## VTaO$_{4}$ (vanadium tantalum oxide) (C2/m)
r²SCAN+rVV10 results
highest spin magnetic moment among all atomic sites: 1.558 μB